When tetragonal Zn2SeTe [#115] is calculated with HSE (remark: doubtful: it includes the strain energy of another functional's geometry), the energy per atom referenced to the P3m1 structure is -9.54 meV atom⁻¹.